reaction cyclo[C(CH3)(CHC(CH3)(O))OSi]* → SiOC(CH3)(CHC(CH3)(O))* on Rh(100) by rev-vdW-DF2 (remark: not checked against measurements) -> surface reaction energy ΔE, each adsorbate in its own cell 0.51 eV